Computed values

| formula | space group | case | theory | remark | result |
|---|---|---|---|---|---|
| bare C54-TiSi2(001) | - | Ru atom (bonded to 4 C, and to 2 Si and 2 Ti of the surface) of intact adsorbed RuCp2, coverage 0.64 per nm² | r²SCAN ΔSCF on r²SCAN+rVV10 geometries | not checked against measurements; the thin slab distorts; the surface is metastable, as it has a lower form; partly dissociated, with a bond stretched by over 18%; a bond of the surface opens; less sure for a transition metal in a compound | core-level Ru 3d5/2 binding-energy shift (relative to Ru bonded to 10 C in gaseous RuCp2, after adding the adsorbate-free surface's work function) -2.76 eV; initial-state part of the Ru 3d5/2 shift (relative to Ru bonded to 10 C in gaseous RuCp2, after adding the adsorbate-free surface's work function) 0.21 eV; final-state (screening) part of the Ru 3d5/2 shift (relative to Ru bonded to 10 C in gaseous RuCp2, after adding the adsorbate-free surface's work function) -2.97 eV |
| amorphous In-Ga-O with In:Ga = 1:2 | - | Ga atom (neighbours O at 1.84, 1.86 and 1.88 Å; H at 1.59 Å; nearest metal Ga at 2.97 Å; 1.59 Å from the defect) at an O vacancy holding one H (charge +1; as H on metal; the missing O was bonded to 3 Ga; nearest metals Ga at 1.9 Å, Ga at 1.9 Å, Ga at 2.6 Å, In at 3.2 Å and Ga at 3.3 Å) | LAK on r²SCAN geometries | such values missed their lab check; a learned potential made the glass | quadrupole coupling C_Q of ⁷¹Ga -17.5 MHz; field-gradient asymmetry η 0.78 |
| ZrCp(NMe2)3 adsorbed on fluorinated β-Ga2O3(010), with 2.9 terminal F and 8.7 bridging F per nm² | - | intact molecule, surface coverage 0.73 nm^-2 | r²SCAN+rVV10 | not checked against measurements; the surface is metastable, as it has a lower form; a bond of the surface opens | adsorption energy (negative if bound) -3.48 eV |
| amorphous In-Ga oxide (In:Ga = 3:1) | - | In atom (bonded to 5 O; to 6 O without the defect; 2.56 Å from the defect) at an O vacancy (charge +2; the missing O was bonded to 3 In and 1 Ga; nearest metals In at 1.9 Å, In at 2.2 Å, Ga at 2.4 Å, In at 2.6 Å and In at 3.3 Å) | r2SCAN | not checked against measurements; a learned potential made the glass; without the cell's charged background, about 0.2 eV higher per unit of positive charge; with the core hole its sign may differ | initial-state In 1s binding-energy shift (relative to its element's mean in the defect-free film) 0.56 eV; initial-state In 1s binding-energy shift (relative to the same atom without the defect) 0.53 eV |
| the aqueous cleavage of the Si-P bond of SiH2(OH)-PH2 (a cluster model of phosphorus-doped silicon) by acid hydrolysis with H3O⁺ | - | 3 further explicit waters, etchant at 1 mol/L, direct path with no adduct | r²SCAN-D4/SMD//B3LYP-D4 | this method missed its lab check; probably too high, as the hydronium must stay beside the bond | Gibbs energy of the reactant complex relative to the separated reactants (25 °C) 31.3 kJ/mol; Gibbs energy of the first transition state relative to the separated reactants (H transfer, 25 °C) 63.2 kJ/mol; Gibbs energy of the intermediate relative to the separated reactants (with the bond whole, 25 °C) 55.2 kJ/mol; Gibbs energy of the product complex relative to the separated reactants (25 °C) -34.6 kJ/mol |
| inward B transport at the δ-Ni₂Si(100) surface terminated by Ni | - | axes b < a < c, 1.9 B atoms/nm², from its most stable site up to 2.15 Å deep to that 2.15 to 4.3 Å deep | rev-vdW-DF2 + harmonic transition-state theory | not checked against measurements; a whole plane shifted sideways, so it may depend on the slab's size | log10 of the rate constant in s⁻¹ (200 °C) -10.6; log10 of the rate constant in s⁻¹ (300 °C) -6.5; log10 of the rate constant in s⁻¹ (400 °C) -3.6 |
| bare wurtzite ZnO(10-10) | - | Cl atom (bonded to Mo, and to Zn of the surface) of intact adsorbed MoO2Cl2, coverage 0.75 per nm² | PBEsol ΔSCF on r²SCAN+rVV10 geometries | its lab check passed, but had no case like this; partly dissociated, with a bond stretched by over 18%; at best metastable, as a reacted form is lower | core-level Cl 2p3/2 binding energy (from the vacuum level of the adsorbate-free surface, calibrated to one measured line) 204.01 eV |
| wurtzite GaN | - | Rh(Ga), in the q = +2 charge state | r2SCAN | such values missed their lab check, which had only other elements | initial-state Ga 2p binding-energy shift from the perfect crystal (mean over 10 atoms 3.2 Å from the defect's centre) 0.90 eV |
| 4H-SiC | P6₃mc | Be(Si)–Mg(Si) pair, 4H polytype, charge 0, spin 1, on the hexagonal site of Si and the hexagonal site of Si, about C1 symmetry, nucleus: C with 3 Si at 1.86 to 1.90 Å, 5.52 Å from the atom with the most spin | HSE06 | may be spin-contaminated | principal ¹³C hyperfine value (smallest in size) -7.12 MHz; principal ¹³C hyperfine value (middle in size) -7.48 MHz; principal ¹³C hyperfine value (largest in size) -52.9 MHz; core-polarization part of the isotropic ¹³C hyperfine coupling 17.3 MHz |
| diamond(100)-(2×1), with one H on each dimer atom, after replacing 1.0 H per nm² by Br | - | removal of one surface atom as CBr(g), cell area 1.01 nm² | HSE06//r²SCAN+rVV10 | not checked against measurements; an upper bound | removal energy (at the easiest site found, with any ligands taken from the surface) 9.58 eV |
| zinc-blende GaAs | - | Cu(Ga)–Hᵢ pair, total spin moment of 1 μB in the 0 charge state and 0 μB in the -1 charge state | HISS + one-dimensional multiphonon theory with HSE06 coupling | from an extrapolated curve; near or past the s-wave limit, so it only shows fast capture; such values missed their lab check badly, and real capture can be far faster | direct multiphonon capture cross-section at 300 K (hole capture at charge -1) 1.6e-13 cm² |
| dissociation of adsorbed CH₃CH₂I into adsorbed CH₂CH₂I and H on the Rh(111) surface precovered with 1.9 MeCp ligands per nm² | - | A = 1.57 nm² | RPBE//rev-vdW-DF2 | only an estimate, as no saddle converged; a reactant or product has no intact minimum; further bonds break past the saddle; the reactant is unbound in this method, so this means little | activation barrier from the adsorbed reactant 1.32 eV |